Calculated properties

At the r²SCAN+SOC level, a Cu-for-Pt substitution (CuPt) in Pt4Ag5 (space group I4/mmm) (1 in 12) (remark: doubtful) shows a substitutional energy of -0.16 eV. According to hybrid DFT (HSE06), a (11-20) slab of InAl3P2Sb2 (space group P3m1) (8.3 Å film) has a calculated smallest direct gap of 1.937 eV. According to HISS, Sb substituting for Ge in SrMgIrGe2 (space group I-4m2) (1 in 10) has a mean density of states in a window of roughly ±0.4 eV centred on EF of 0.400 states/eV per atom. At the hybrid DFT (HSE06) level, Cd4P7Te (space group P1) (close pair) (remark: doubtful: it includes the strain energy of another functional's geometry) shows a pairwise interaction energy ΔE_int (positive = repulsive) of -1.695 eV. At the hybrid DFT (HSE06) level, CaY2Au2AgIn3 (space group Imm2) shows a mean atomic volume of 23.2 Å^3/atom. According to DFT (r2SCAN), a neutral Al vacancy (site 1 of 3) in NbRu5NiAl5 (space group I-4m2) (24-atom cell, from the pure elements) has a defect formation enthalpy ΔHf of 5.03 eV. According to DFT (r2SCAN), Al substituting for C in Ba3RhC3N3 (space group P63/m) (1 in 12) has a substitutional energy of 1.71 eV. At the r²SCAN+SOC level, the (100) surface of perovskite SrIrO3 (space group Pnma) (8.4 Å film) (remark: doubtful: it includes the strain energy of another functional's geometry) shows a surface energy σ of 1.43 J/m².